When CaAl4O7(100) covered by AuSn(10-10) is calculated with r²SCAN+rVV10 with HSE06 band edges (remark: this method failed a lab check: a barrier's change between two metals on one substrate), the n-type SBH is 2.58 eV and the p-type SBH is 3.30 eV. We ran r²SCAN+rVV10 with HSE06 band edges on MgSiN2(010) covered by Rh(110) (remark: this method failed a lab check: a barrier's change between two metals on one substrate) and found that its n-type SBH is 3.23 eV and its p-type SBH is 2.35 eV. When Fm-3m Rh(110) on P63/mmc BN(0001) is calculated with r²SCAN+rVV10 with HSE06 band edges (remark: this method failed a lab check: a barrier's change between two metals on one substrate), the n-type SBH is 2.51 eV and the p-type SBH is 3.01 eV. Experimentally, Au on AlSb has a Schottky barrier for electrons of 1.03 eV (300 K, n-type, chemically etched surface, I-V) and a Schottky barrier for holes of 0.56 eV (p-type). When AlSb(111)B covered by Au(111) is calculated with r²SCAN+rVV10 with HSE06 band edges (remark: this method failed a lab check: a barrier's change between two metals on one substrate), the n-type SBH is 1.16 eV and the p-type SBH is 0.390 eV. When I4/mmm NbPd3(112) on Pmc21 AlInN2(010) [wurtzite (10-10)] is calculated with r²SCAN+rVV10 with HSE06 band edges (remark: this method failed a lab check: a barrier's change between two metals on one substrate), the n-type SBH is 0.353 eV and the p-type SBH is 2.16 eV. When the interface between Ti2AlC and GaAs(110) is calculated with r²SCAN with HSE06 band edges (remark: this method failed a lab check: a barrier's change between two contacts on one III–V crystal; this method failed a lab check: a barrier's change between two nitrides or other such compounds on Si or Ge), the n-type SBH is 0.387 eV and the p-type SBH is 0.838 eV. When ZnSb(010) covered by ZrH2(112) is calculated with r²SCAN+rVV10 with HSE06 band edges (remark: this method failed a lab check: a barrier's change between two metals on one substrate), the n-type SBH is 0.388 eV and the p-type SBH is 0.276 eV. We ran r²SCAN+rVV10 with HSE06 band edges on tetragonal PbTiO3(100) covered by K(110) (remark: this method failed a lab check: a barrier's change between two metals on one substrate) and found that its n-type SBH is 0.220 eV and its p-type SBH is 2.64 eV. When P63/mmc NbSe2(0001) on I-42d AgAlSe2(103), fit 2 is calculated with r²SCAN+rVV10 with HSE06 band edges (remark: this method failed a lab check: a barrier's change between two metals on one substrate), the n-type SBH is 1.26 eV and the p-type SBH is 1.05 eV. When Im-3m Nb(110) on Pbam PbZrO3(100) is calculated with r²SCAN+rVV10 with HSE06 band edges (remark: this method failed a lab check: a barrier's change between two metals on one substrate), the n-type SBH is 1.60 eV and the p-type SBH is 1.94 eV. We ran r²SCAN+rVV10 with HSE06 band edges on Fm-3m Pd(111) on P63mc InN(0001)A (remark: this method failed a lab check: a barrier's change between two metals on one substrate) and found that its n-type SBH is -0.279 eV and its p-type SBH is 0.963 eV. We ran r²SCAN+rVV10 with HSE06 band edges on Fe3Al2Si3(001) covered by W2C(101) (remark: this method failed a lab check: a barrier's change between two metals on one substrate) and found that its n-type SBH is 0.843 eV and its p-type SBH is 0.162 eV.